Calculated properties

Formula  Method  Remark  Result
cubic Rh(111)/orthorhombic BaCO3(100) interface  r²SCAN+rVV10 with HSE06 band edges  this method failed a lab check: a barrier's change between two metals on one substrate  n-type SBH 3.27 eV; p-type SBH 2.99 eV
Pnma NiSi(011) on P-3m1 CaZn2As2(10-11)  r²SCAN+rVV10 with HSE06 band edges  this method failed a lab check: a barrier's change between two metals on one substrate  n-type SBH 0.897 eV; p-type SBH 0.317 eV
cubic ErMg(111)/monoclinic CaAl4O7(100) interface  r²SCAN+rVV10 with HSE06 band edges  this method failed a lab check: a barrier's change between two metals on one substrate; 4f levels left out  n-type SBH 1.05 eV; p-type SBH 4.83 eV
orthorhombic CrB4(100)/orthorhombic BiTaO4(010) interface  r²SCAN+rVV10 with HSE06 band edges  this method failed a lab check: a barrier's change between two metals on one substrate  n-type SBH 1.32 eV; p-type SBH 2.89 eV
cubic Ag(111)/orthorhombic Cu2HgSiSe4(010) interface  r²SCAN+rVV10 with HSE06 band edges  this method failed a lab check: a barrier's change between two metals on one substrate  n-type SBH -0.0684 eV; p-type SBH 1.11 eV
cubic Au(111)/monoclinic BeP2(110) interface  r²SCAN+rVV10 with HSE06 band edges  this method failed a lab check: a barrier's change between two metals on one substrate  n-type SBH 0.883 eV; p-type SBH 0.665 eV
ML ZrS2 on a 1T-TaS2 electrode  r²SCAN+rVV10 with HSE06 band edges  this method failed a lab check: a barrier's change between two contacts, against spectra  n-type SBH 0.316 eV; p-type SBH 1.67 eV
ML WSSe (S side down) on a RuO2(110) electrode  r²SCAN+rVV10 with HSE06 band edges  this method failed a lab check: a barrier's change between two contacts, against spectra  n-type SBH 1.38 eV; p-type SBH 0.546 eV
cubic LaZn(100)/cubic CuBr(100) interface  r²SCAN+rVV10 with HSE06 band edges  this method failed a lab check: a barrier's change between two metals on one substrate  n-type SBH 1.11 eV; p-type SBH 1.08 eV
cubic NdTe(100)/hexagonal WSe2(0001) interface  r²SCAN+rVV10 with HSE06 band edges  this method failed a lab check: a barrier's change between two metals on one substrate; 4f levels left out  n-type SBH 0.333 eV; p-type SBH 1.08 eV
Zn(0001)/β-gallia-type Al2O3(100)  r²SCAN+rVV10 with HSE06 band edges  -  n-type SBH 2.62 eV
cubic Nb3Al2C(100)/cubic CaTe(100) interface  r²SCAN+rVV10 with HSE06 band edges  this method failed a lab check: a barrier's change between two metals on one substrate  n-type SBH 0.365 eV; p-type SBH 1.66 eV
cubic TiC(100)/orthorhombic Cu2HgSiS4(010) interface  r²SCAN+rVV10 with HSE06 band edges  this method failed a lab check: a barrier's change between two metals on one substrate  n-type SBH 0.951 eV; p-type SBH 0.689 eV
tetragonal WB(001)/orthorhombic Ag3PS4(010) interface  r²SCAN+rVV10 with HSE06 band edges  this method failed a lab check: a barrier's change between two metals on one substrate  n-type SBH 1.03 eV; p-type SBH 1.26 eV
tetragonal Hf2Ge(112)/cubic Be2C(111) interface  r²SCAN+rVV10 with HSE06 band edges  this method failed a lab check: a barrier's change between two metals on one substrate  n-type SBH 1.18 eV; p-type SBH 0.733 eV
cubic Nb(100)/orthorhombic KO(010) interface, fit 4  r²SCAN+rVV10 with HSE06 band edges  this method failed a lab check: a barrier's change between two metals on one substrate  n-type SBH 2.07 eV; p-type SBH 2.17 eV
cubic CoSi(111)/trigonal SrZn2P2(0001) interface  r²SCAN+rVV10 with HSE06 band edges  this method failed a lab check: a barrier's change between two metals on one substrate  n-type SBH 0.725 eV; p-type SBH 0.720 eV
cubic LaZn(111)/tetragonal CdZnTe2(001) [zincblende (100)] interface, fit 4  r²SCAN+rVV10 with HSE06 band edges  this method failed a lab check: a barrier's change between two metals on one substrate  n-type SBH 0.00727 eV; p-type SBH 1.52 eV
cubic Al(111)/trigonal Ge2As2Te5(0001) interface  r²SCAN+rVV10 with HSE06 band edges  this method failed a lab check: a barrier's change between two metals on one substrate  n-type SBH 0.0258 eV; p-type SBH 0.426 eV
monolayer ZrS2 on Ru(0001)  r²SCAN+rVV10 with HSE06 band edges  the sheet didn't stay whole; this method failed a lab check: a barrier's change between two contacts, against spectra  n-type SBH 0.749 eV; p-type SBH 1.24 eV
P4/mmm MnPt(001) on F-43m ZnTe(100)  r²SCAN+rVV10 with HSE06 band edges  this method failed a lab check: a barrier's change between two metals on one substrate  n-type SBH 1.61 eV; p-type SBH 0.427 eV
cubic ZrIr3(110)/tetragonal Bi2O2Se(103) interface  r²SCAN+rVV10 with HSE06 band edges  this method failed a lab check: a barrier's change between two metals on one substrate  n-type SBH -0.222 eV; p-type SBH 1.17 eV
hexagonal Co(0001)/trigonal CaO2H2(0001) interface  r²SCAN+rVV10 with HSE06 band edges  this method failed a lab check: a barrier's change between two metals on one substrate  n-type SBH 4.34 eV; p-type SBH 1.80 eV
Pt/InAs(001) metal-semiconductor junction  r²SCAN with HSE06 band edges  this method failed a lab check: a barrier's change between two contacts on one III–V crystal; this method failed a lab check: a barrier's change between two nitrides or other such compounds on Si or Ge  n-type SBH -0.406 eV; p-type SBH 0.655 eV
monolayer InSe on Co(0001)  r²SCAN+rVV10 with HSE06 band edges  this method failed a lab check: a barrier's change between two contacts, against spectra  n-type SBH 0.289 eV; p-type SBH 2.12 eV
cubic YAg(110)/monoclinic YTaO4(001) interface  r²SCAN+rVV10 with HSE06 band edges  this method failed a lab check: a barrier's change between two metals on one substrate  n-type SBH 0.592 eV; p-type SBH 5.04 eV
cubic Ti3AlC(100)/rhombohedral LaCuO2(01-12) interface  r²SCAN+rVV10 with HSE06 band edges  this method failed a lab check: a barrier's change between two metals on one substrate  n-type SBH 1.46 eV; p-type SBH 2.35 eV
ML MoSe2 on an Al(100) electrode  r²SCAN+rVV10 with HSE06 band edges  this method failed a lab check: a barrier's change between two contacts, against spectra  n-type SBH 0.689 eV; p-type SBH 1.12 eV
cubic Nb3Sn(110)/monoclinic HfS3(001) interface  r²SCAN+rVV10 with HSE06 band edges  this method failed a lab check: a barrier's change between two metals on one substrate  n-type SBH 0.102 eV; p-type SBH 1.84 eV
a-Nb0.7Ti0.3O2.35 on a 4H-SiC substrate  r²SCAN with hybrid band edges  a learned potential made the glass; this method failed a lab check: barrier for electrons  conduction-band edge of the insulator above that of the semiconductor -0.207 eV
hexagonal YSi2(10-10)/tetragonal AgGaS2(110) interface, fit 3  r²SCAN+rVV10 with HSE06 band edges  this method failed a lab check: a barrier's change between two metals on one substrate  n-type SBH 0.848 eV; p-type SBH 1.42 eV
monolayer SnS on Sc(10-10)  r²SCAN+rVV10 with HSE06 band edges  the sheet didn't stay whole; this method failed a lab check: a barrier's change between two contacts, against spectra  n-type SBH 0.801 eV; p-type SBH 1.34 eV